Simulation summary

1. orthorhombic GeN₂Zn (Pna2₁, No. 33), +2% uniaxial strain along [001], other dimensions held: r2SCAN reciprocal of the direction-averaged inverse hole effective mass 0.515 m0, total energy per atom referenced to zero strain 5.132 meV per atom, σ_uniaxial (tensile > 0) 7.266 GPa
2. orthorhombic CuGaHg₂Se₄ (Fmm2, No. 42): LDA (remark: doubtful: it includes the strain energy of another functional's geometry) energy relative to the ordered I4̄ structure 14.23 meV per atom